{"compound": "MgCu3In2", "space_group": "P-3m1", "method": "PBEsol", "calculated band gap [eV]": 0.00}
{"compound": "tetragonal La5YAu4Zn2", "space_group": "I4mm", "method": "r2SCAN", "energy of formation [eV/atom]": -0.68}